Computed values

molybdenum disilicide in I4/mmm, freestanding nanowire (growth direction [100], diameter 0.8 nm), 12 atoms per repeat, as Mo4Si8 by DFT (r2SCAN) -> fraction of bulk bonds broken in the ideal cut (bond cutoff 3.13 Å) 35 %, fraction of undercoordinated atoms in the ideal bulk-cut structure 83 %